DFT results

CaMg5As4 (P-3m1) / DFT-r2SCAN / ΔHf -0.95 eV/atom
monoclinic TiGaTa2C4 (titanium gallium tantalum carbide) (P2/m, monoclinic) / DFT-PBEsol (remark: without LO-TO splitting) / highest-frequency Γ mode without LO–TO splitting 721 cm⁻¹
trigonal Zn4SSeTe2 (P3m1, trigonal) / PET-MAD-S 1.6 (machine-learned potential) / elastic tensor component C44 24.57 GPa / νH 0.286 / longitudinal wave speed cL in a polycrystal 4.188 km/s / transverse wave speed cT in a polycrystalline solid 2.292 km/s / ΘD (elastic) 261.1 K
half-Heusler ScPtSb (F-43m) / LAK / cell volume per atom 22.0 Å³ per atom
KLiGeF6 (P312) / SOGGA11 / average electron effective mass 0.75 m_e
monoclinic Y2Si2S7 (C2/m, monoclinic) / DFT-PBEsol / average electron effective mass 0.41 m_e
trigonal RbHgScF6 (rubidium mercury scandium fluoride) (P312, trigonal) / SOGGA11-X / calculated direct band gap 7.728 eV
trigonal B4N2PAs (P3m1, trigonal), P = 3 GPa / DFT-HSE06 / cell volume per atom 9.0 Å³ per atom